Computed values

crystal; symmetry; functional; volume per atom [Å3/atom]
Ni7Ga3; C2/m; DFT (r2SCAN); 11.2